{"formula": "BL PdPS", "xc": "r2SCAN+rVV10", "remark": "this method failed a lab check: work of separation", "work of adhesion [J/m^2]": 0.453}
{"formula": "Ta5B6/GaSb (110) stack", "xc": "r2SCAN with HSE06 band edges", "remark": "this method failed its lab check", "ΦBn [eV]": 0.14, "ΦBp [eV]": 0.40}
{"formula": "Os(0001) on LiTaO3(10−10) (lithium niobate structure)", "xc": "r2SCAN+rVV10", "remark": "this method failed a lab check: a work of adhesion's change between two substrates", "interfacial work of separation [J/m^2]": 1.38, "min(W_sep, 2γ_metal) [J/m^2]": 1.38, "contact angle θ [degrees]": 128}
{"formula": "Fm-3m Al(111) on P63/mmc K3P(0001)", "xc": "r2SCAN+rVV10", "shortest nearest-neighbor distance across the interface [Å]": 3.53, "interface dipole Δ [eV]": 2.02}
{"formula": "rhombohedral GeSb2Te4 (0001) grown on cubic MgO (100)", "xc": "r2SCAN+rVV10 with HSE06 band edges", "band offset VBM(GeSb2Te4) − VBM(MgO) [eV]": 1.77}
{"formula": "tetragonal ZnSnP2 (110) grown on tetragonal Ga2AsP (112) [zincblende (110)], fit 3", "xc": "r2SCAN+rVV10 with dielectric-dependent hybrid r2SCAN band edges", "remark": "not checked against measurements", "band offset VBM(ZnSnP2) − VBM(Ga2AsP) [eV]": -0.12, "band offset CBM(ZnSnP2) − CBM(Ga2AsP) [eV]": -0.18}
{"formula": "Sn in place of Si at the interface of TiSi(111) on Si(001)", "case": "1.12×10¹⁴ per cm²", "xc": "DFT (r2SCAN)", "remark": "an idealized interface; this method failed its lab check", "electron barrier height [eV]": 0.37, "hole barrier height [eV]": 0.41}
{"formula": "TaIr/GaN (0001) stack", "xc": "DFT (r2SCAN)", "energy per unit interface area [J/m^2]": 1.96}
{"formula": "cubic NbO (100)/monoclinic BiS2 (10-1)", "xc": "r2SCAN+rVV10", "shortest nearest-neighbor distance across the interface [Å]": 2.57}
{"formula": "P6/mmm NbAu2(10-10) on P6/mmm BaAg5(10-10)", "xc": "r2SCAN+rVV10", "interfacial work of separation [J/m^2]": 2.66, "shortest nearest-neighbor distance across the interface [Å]": 2.76, "work function of NbAu2 minus that of BaAg5 [eV]": -0.15}
{"formula": "cubic SrTiO3 (110)/cubic LaAlO3 (110)", "xc": "r2SCAN+rVV10", "interfacial work of separation [J/m^2]": 3.50, "shortest nearest-neighbor distance across the interface [Å]": 1.88, "interface dipole Δ [eV]": 0.16}
{"formula": "hexagonal ZnS (0001)A [4H polytype]/hexagonal SrAgP (0001)", "xc": "r2SCAN+rVV10", "interfacial work of separation [J/m^2]": 1.65, "shortest nearest-neighbor distance across the interface [Å]": 2.36, "interface dipole Δ [eV]": -0.01}